Calculated properties

Calculations on the formation of Al(CH₃CH(CH₂)CH₃)2I* and TiI₃* from Al(CH₃CH(CH₂)CH₃)2* and TiI₄* on the Al termination of Al₃Ti(110) with rev-vdW-DF2 yield a titanium-iodine distance in the activated complex (bond being broken) of 3.56 Å, an Al-I bond length in the transition state (forming bond) of 2.90 Å, a magnitude of the TS imaginary frequency with the slab atoms held fixed of 26 cm-1, a net Bader charge of the adsorbate at the transition state of -1.40 e and a ZPE(TS) − ZPE(reactant state) of -0.01 eV.